## orthorhombic RhLaO3 (Pnma), point defect Rh(i)
r²SCAN with HSE06 band edges results
luminescence band width at 300 K for capture of a hole by the defect with charge 0: 0.32 eV